Simulation summary

Formula; System; Method; Remark; Result
CH₂CHCHCH₂(ads) on Ir(211); -; RPBE//rev-vdW-DF2; the same calculation in rev-vdW-DF2 missed its lab check; "chemisorption or physisorption energy (negative if bound) -2.25 eV; formation energy relative to CH₄(g) and H₂(g) 2.82 eV"
O vacancy in the vicinity of the a-In₂O₃/a-HfO₂ interface; 0.6 Å into the amorphous In2O3 from interface 1, total charge +2, reaction: H in the O vacancy + H on a nearby anion → the vacancy + H2; r2SCAN + harmonic transition-state theory; "one path at one site in one model; the reactants have a lower arrangement; only H's modes are counted; no tunnelling; not checked against measurements"; "forward H/D kinetic isotope effect at 125 °C 2.7; forward H/D kinetic isotope effect at 400 °C 2.0"
Ru(0001)-p(2×2)-O (θ = 1/4, hcp sites); reacted Cl2 (split into 2 × Cl (on Ru)), adsorbate coverage of 0.99 per nm²; r2SCAN on r2SCAN+rVV10 geometries; other products may be lower; work function Φ of the adsorbate/substrate system 5.18 eV
InBr₃ in solid form; structure: layered, space group: C2/m, formula units per primitive cell: 2; r2SCAN+rVV10//rev-vdW-DF2; "the same calculation in rev-vdW-DF2 missed its lab check on differences between like compounds; melting and decomposition are ignored; the volume may be wrong, to judge by measurements"; "log10 vapour pressure (Pa) at 25 °C -11.0; log10 vapour pressure (Pa) at 200 °C -1.3; log10 vapour pressure (Pa) at 250 °C 0.3; log10 vapour pressure (Pa) at 300 °C 1.7; temperature for a sublimation pressure of 1 Torr 590 K"